Computed values

According to HSE06 on r²SCAN+rVV10 geometries, NaCl-type Al₀.₇₅Sc₀.₂₅N with 4.17% Ca and 4.17% Si substitution on the cation sublattice (unstressed, disorder represented by a single Al₃₂Sc₁₂Si₂Ca₂N₄₈ quasirandom cell) (remark: not checked against measurements) has a VBM relative to wurtzite, aligned at the anions of 1.04 eV and a ΔEc relative to wurtzite (anion-aligned) of -0.59 eV.
According to HSE06 on r²SCAN+rVV10 geometries, the planar-constrained layered hexagonal phase of AlN with 2.08% of the cations replaced by Si and 2.08% of the anions by C (unstressed, disorder represented by a single Al₄₇SiCN₄₇ quasirandom cell) (remark: not checked against measurements) has a VBM relative to wurtzite, aligned at the anions of 0.82 eV and a ΔEc relative to wurtzite (anion-aligned) of 0.31 eV.
According to HSE06 on r²SCAN+rVV10 geometries, NaCl-type AlN with 12.5% Be and 12.5% Hf substitution on the cation sublattice (unstressed, disorder represented by a single Al₃₆Be₆Hf₆N₄₈ quasirandom cell) (remark: not checked against measurements) has a VBM relative to wurtzite, aligned at the anions of 0.23 eV and a ΔEc relative to wurtzite (anion-aligned) of 0.01 eV.
At the HSE06 on r²SCAN+rVV10 geometries level, NaCl-type AlN with 16.7% Zn and 16.7% Ge substitution on the cation sublattice (unstressed, disorder represented by a single Al₃₂Zn₈Ge₈N₄₈ quasirandom cell) (remark: not checked against measurements) shows a VBM relative to wurtzite, aligned at the anions of 0.05 eV and a ΔEc relative to wurtzite (anion-aligned) of -0.09 eV.
At the HSE06 on r²SCAN+rVV10 geometries level, layered hexagonal (held flat) Al0.67Sc0.33N with C on 2.08% of the anion sites and O on 2.08% of the anion sites (unstressed, disorder represented by a single Al₃₂Sc₁₆CN₄₆O quasirandom cell) (remark: not checked against measurements) shows a VBM relative to wurtzite, aligned at the anions of 0.93 eV and a ΔEc relative to wurtzite (anion-aligned) of -0.48 eV.
According to HSE06 on r²SCAN+rVV10 geometries, zinc blende AlN with Sr on 4.17% of the cation sites and Si on 4.17% of the cation sites (stress-free, one quasi-random Al44Sr2Si2N48 cell) (remark: not checked against measurements) has a VBM relative to wurtzite, aligned at the anions of 0.69 eV and a ΔEc relative to wurtzite (anion-aligned) of -0.98 eV.
According to HSE06 on r²SCAN+rVV10 geometries, rock salt GaN with Cr on 25% of the cation sites (stress-free, one quasi-random Ga36Cr12N48 cell) (remark: not checked against measurements; an electronic state is unsure) has a VBM relative to wurtzite, aligned at the anions of -1.63 eV and a ΔEc relative to wurtzite (anion-aligned) of -0.22 eV.
According to HSE06 on r²SCAN+rVV10 geometries, rock salt AlN with Ti on 8.33% of the cation sites and C on 8.33% of the anion sites (stress-free, one quasi-random Al44Ti4C4N44 cell) (remark: not checked against measurements) has a VBM relative to wurtzite, aligned at the anions of 0.66 eV and a ΔEc relative to wurtzite (anion-aligned) of -0.91 eV.
According to HSE06 on r²SCAN+rVV10 geometries, Sr+Sn co-substituted AlN in the zinc blende structure (cation site fractions: Sr 12.5%, Sn 12.5%) (unstressed, disorder represented by a single Al₃₆Sr₆Sn₆N₄₈ quasirandom cell) (remark: not checked against measurements) has a VBM relative to wurtzite, aligned at the anions of -0.38 eV and a ΔEc relative to wurtzite (anion-aligned) of 0.01 eV.
At the HSE06 on r²SCAN+rVV10 geometries level, B3 (zinc blende) Al₀.₆₇Sc₀.₃₃N substitutionally doped with 8.33 cation% Ti and 8.33 anion% C (unstressed, disorder represented by a single Al₂₈Sc₁₆Ti₄C₄N₄₄ quasirandom cell) (remark: not checked against measurements) shows a VBM relative to wurtzite, aligned at the anions of -0.11 eV and a ΔEc relative to wurtzite (anion-aligned) of -0.73 eV.
At the HSE06 on r²SCAN+rVV10 geometries level, layered hexagonal phase of GaN containing lithium at 8.33% and titanium at 16.7% of the cation sites, constrained to stay flat (unstressed, disorder represented by a single Ga₃₆Ti₈Li₄N₄₈ quasirandom cell) (remark: not checked against measurements) shows a VBM relative to wurtzite, aligned at the anions of -0.02 eV and a ΔEc relative to wurtzite (anion-aligned) of -0.03 eV.